r2SCAN gives the (31-1) surface of AlBS3 in Cc a specific surface energy of 0.4 J m⁻².
r2SCAN+rVV10 gives AgZn2InTe4 (102) in #82 (remark: may be polar) a specific surface energy of 0.5 J m⁻².
r2SCAN predicts that Ca9In3O2 (20-21) in #164 has a specific surface energy of 0.8 J m⁻².
r2SCAN predicts that GaSiCN (10-10) in #156 (remark: may be polar) has a specific surface energy of 2.5 J m⁻².
r2SCAN+rVV10 predicts that Sr2AgSb (111) in #225 has a specific surface energy of 0.7 J m⁻².
r2SCAN predicts that Sc2Si2Se (10-11) in #187 has a specific surface energy of 0.8 J m⁻².
r2SCAN+D4 predicts that Li6BiTe2 (11-20) in #164 has a specific surface energy of 0.3 J m⁻².
r2SCAN+rVV10 predicts that Be2ClF7 (010) in #40 (remark: may be polar) has a specific surface energy of 0.7 J m⁻².
r2SCAN gives the (100) surface of ZnTa2O6 in P42/mnm a specific surface energy of 1.1 J m⁻².
r2SCAN+rVV10 predicts that the (110) surface of NaAlTe2 in Ibam has a specific surface energy of 0.3 J m⁻².
r2SCAN predicts that Mg8Cd2SeS9 (11-21) in #156 has a specific surface energy of 0.6 J m⁻².
r2SCAN+U gives the (30-32) surface of Pt2TiO6 in P321 a specific surface energy of 1.7 J m⁻².
r2SCAN gives GdBiFe2O6 (010) in #26 a specific surface energy of 1.1 J m⁻².
r2SCAN gives LuB12 (211) in #225 a specific surface energy of 3.0 J m⁻².
r2SCAN predicts that ZrMoN2 (110) in #62 has a specific surface energy of 2.1 J m⁻².
r2SCAN gives Fe2CoNi (001) in #10 a specific surface energy of 2.1 J m⁻².
r2SCAN+rVV10 gives the (30-1) surface of In4GaN5 in P21 a specific surface energy of 1.7 J m⁻².
r2SCAN predicts that Th4CSe3 (01-18) in #166 has a specific surface energy of 0.8 J m⁻².
r2SCAN gives the (211) surface of FeB-type MnB in Pnma a specific surface energy of 2.7 J m⁻².
r2SCAN+rVV10 gives MgZn3N2I2 (011) in #61 a specific surface energy of 0.7 J m⁻².
r2SCAN predicts that the (110) surface of Be2SiO4 in I-42d has a specific surface energy of 1.1 J m⁻².
r2SCAN gives Cu5HgSn2Te4Se4 (110) in #111 a specific surface energy of 0.4 J m⁻².
r2SCAN+rVV10 gives the (001) surface of Y2Bi3Te in P4/nmm (another cut) a specific surface energy of 0.7 J m⁻².
r2SCAN predicts that Zn2I3Br3 (20-1) in #5 has a specific surface energy of 0.2 J m⁻².
r2SCAN predicts that HgZnSi2As4 (102) in #121 has a specific surface energy of 0.5 J m⁻².
r2SCAN gives VW4Mo4 (131) in #69 a specific surface energy of 3.5 J m⁻².
r2SCAN predicts that HfZrCu (213) in #129 has a specific surface energy of 2.1 J m⁻².
r2SCAN+rVV10 predicts that BiTeI (100) in #216 has a specific surface energy of 0.2 J m⁻².
PBEsol gives the (11-20) surface of HfTe in P-6m2 a specific surface energy of 1.3 J m⁻².
r2SCAN+rVV10 predicts that Pb4Bi3 (4-3-11) in #148 has a specific surface energy of 0.4 J m⁻².
r2SCAN+rVV10 gives BeSe (21-30) in #186 a specific surface energy of 0.7 J m⁻².
r2SCAN gives ZrNb10N (110) in #129 a specific surface energy of 2.2 J m⁻².